Computed values

Calculations on the (112̄0) In₂AlN₃ surface (P3̄m1) (slab thickness = 9.4 Å) with HISS yield a calculated smallest valence-to-conduction band gap at the same k-point of 0.680 eV.

Calculations on the (100) surface of tetragonal zircon BiVO4 (I41/amd) (11.0 Å film) with HISS+SOC yield a calculated smallest valence-to-conduction band gap at the same k-point of 4.062 eV.

With HISS, we obtain for NaCuZrTe₃ (Pnma) a calculated smallest valence-to-conduction band gap at the same k-point of 0.921 eV.

Calculations on the (001) BaIrO₅ surface (P1̄) (slab thickness = 13.2 Å) with HSE (remark: doubtful) yield a calculated smallest valence-to-conduction band gap at the same k-point of 0.438 eV.